Computed values

compound	method	remark	work of separation [J/m²]
(44-81)-twin boundary in WC-prototype TaN	RPBE	not checked against measurements; a lower structure may exist	3.28
Σ67 (337)[1-10] symmetric tilt grain boundary in rock-salt MgO	GGA-PBEsol	not checked against measurements	2.11